Q: What does TPSSh give for VTaO₄ (vanadium tantalum oxide) (P2/c, monoclinic)?
A: The calculated ε(lowest unoccupied) − ε(highest occupied) is 1.531 eV and the largest on-site spin moment is 1.816 μ_B.

Task: estimate the rVV10 result for a neutral native S interstitial in TiSn₃S₆Se₂ (P3̄m1, trigonal) (36-atom cell).
Answer: calculated ε(lowest unoccupied) − ε(highest occupied) 0.122 eV

Task: estimate the DD-r2SCANH result for a C dopant on a N site (site 5 of 5) in Sc₃In₃Ga₂N₈ (scandium indium gallium nitride) (C2/m, monoclinic) (1 in 24).
Answer: calculated ε(lowest unoccupied) − ε(highest occupied) 1.235 eV, total magnetic moment per cell 1 μ_B and largest on-site spin moment 0.568 μ_B

Task: estimate the HSE06 result for a neutral Sb vacancy (site 1 of 6) in InGa5Sb6 (P3m1) (36-atom cell).
Answer: calculated ε(lowest unoccupied) − ε(highest occupied) 0.000 eV

Task: estimate the r2SCAN result for a Si dopant on a P site (site 3 of 4) in Ga₄Al₃P₇ (gallium aluminum phosphide) (I4̄m2, tetragonal) (14.3% Si).
Answer: calculated ε(lowest unoccupied) − ε(highest occupied) 0.000 eV

Q: What does PBEsol give for a Sb dopant on a S site (site 1 of 6) in Na₂In₂SiS₆ (Cc, monoclinic) (1 in 24)?
A: The calculated ε(lowest unoccupied) − ε(highest occupied) is 0.741 eV.

Q: What does HSE06 give for a Sr dopant on a Rb site in Rb₂Ag₂HfS₄ (rubidium silver hafnium sulfide) (C222, orthorhombic) (1 in 8)?
A: The calculated ε(lowest unoccupied) − ε(highest occupied) is 0.000 eV.

Task: estimate the DSH result for an Y dopant on a Sr site (6-fold site) in Sr₂MoO₅ (strontium molybdenum oxide) (C2/m, monoclinic) (1 in 8).
Answer: calculated ε(lowest unoccupied) − ε(highest occupied) 4.092 eV, total magnetic moment per cell 1 μ_B and largest on-site spin moment 0.769 μ_B